{"formula": "SiO2", "case": "primary Si recoil, α-quartz phase, one run, 35.7 eV primary knock-on atom with 4 bonds to O, 180 atoms, T = 0 K, initial velocity along [-0.06 -0.94 1 0.29] at 48° to one of its bond vectors, aimed 1.2 Å off the O atom 1.1 Å ahead", "xc": "r2SCAN molecular dynamics", "final N_vac(O)": 0.00, "final N_vac(Si)": 1, "number of displaced atoms remaining (interstitial, off-site or antisite)": 7, "N_repl (same-species replacements)": 0.00, "final distance of the primary recoil atom from its original lattice site [Å]": 2.7}